DFT results

* vacant Ga site near the interface of an amorphous Al<sub>2</sub>O<sub>3</sub> overlayer on amorphous InGa<sub>3</sub>Zn<sub>2</sub>O<sub>8</sub>, 2.2 Å into the amorphous InGa3Zn2O8 from interface 1: r2SCAN meta-GGA (remark: one site in one model; the glass itself may hold the carrier; the defect moves or rebonds away from this site; includes a wider rearrangement of the stack; the same calculation in HSE06 missed its lab check) transition level above valence band of amorphous InGa3Zn2O8 (-1/-3) 0.76 eV
* W_Ga defect near the interface between amorphous HfO<sub>2</sub> and the amorphous InGa<sub>3</sub>Zn<sub>2</sub>O<sub>8</sub> beneath it, 4.0 Å into the amorphous InGa3Zn2O8 from interface 1: r2SCAN meta-GGA (remark: one site in one model; one charge is only metastable; the glass itself may hold the carrier; includes a wider rearrangement of the stack; the same calculation in HSE06 missed its lab check) transition level above valence band of amorphous InGa3Zn2O8 (+3/+2) 2.28 eV